HSE06 predicts that K3O(NO2) (space group I4cm) has a computed bandgap energy of 1.3 eV.
r2SCAN gives hexagonal InKS2 (space group P63/mmc) a computed bandgap energy of 2.5 eV.
HSE06 gives rhombohedral In8AlAs7F48 (space group R-3) a computed bandgap energy of 2.0 eV.
DD-RSH-CAM with spin-orbit coupling gives tetragonal Cd4CsAs3 (space group P4/mmm) a computed bandgap energy of 0.8 eV.